L10 MnPt(001)/cubic GaAs(100) stack; r2SCAN+rVV10; d_min (film–substrate): 2.52 Å
Cmcm ScSi(010) on Pm-3m RbHgF3(110); r2SCAN+rVV10 with HSE06 band edges (remark: this method failed a lab check: a barrier's change between two metals on one substrate); electron barrier height: -0.00273 eV; hole barrier height: 2.23 eV